## cubic CsGeBr3 (Pm-3m), (221) surface, ending in GeBr2 over CsBr and, on the other side, ending in CsBr over GeBr2
r2SCAN+rVV10 results
average tensile surface stress (τ_11 + τ_22)/2: -0.1 N/m

## TiWN2(001) slab (P4/mmm), outermost layer TiN, subsurface WN and, on the other side, outermost layer WN, subsurface TiN
r2SCAN meta-GGA results
average tensile surface stress (τ_11 + τ_22)/2: 8.4 N/m

## BaYFe2O5(103) slab (P4/mmm), outermost layer 0.5 O (out of YO), subsurface O, Ba and Fe and, on the other side, outermost layer O, subsurface Fe, O, YO0.5 (out of YO) and O
r2SCAN+U results
average tensile surface stress (τ_11 + τ_22)/2: 1.3 N/m

## cubic perovskite CsYbF3 (Pm-3m), (110) surface, ending in half a plane of CsYbF over 2 F
r2SCAN meta-GGA results
average tensile surface stress (τ_11 + τ_22)/2: 0.9 N/m

## Ca2Ta2O6F(331) slab (Fd-3m), outermost layer O, subsurface F and, on the other side, outermost layer 2 O, subsurface O
r2SCAN meta-GGA results
average tensile surface stress (τ_11 + τ_22)/2: 1.6 N/m

## HgGeSe(100) slab (C2/m), outermost layer Hg, subsurface Hg and, on the other side, outermost layer Ge, subsurface Se
r2SCAN+rVV10 results
average tensile surface stress (τ_11 + τ_22)/2: -0.1 N/m

## Ta8CN7(111) slab (Fm-3m), outermost layer 4 Ta, subsurface CN3 and, on the other side, outermost layer 4 N, subsurface 4 Ta
r2SCAN meta-GGA results
average tensile surface stress (τ_11 + τ_22)/2: 0.1 N/m

## Ba3CaO4(100) slab (Amm2), outermost layer Ba2O2, subsurface BaCaO2 and, on the other side, outermost layer BaCaO2, subsurface Ba2O2
r2SCAN meta-GGA results
average tensile surface stress (τ_11 + τ_22)/2: 1.4 N/m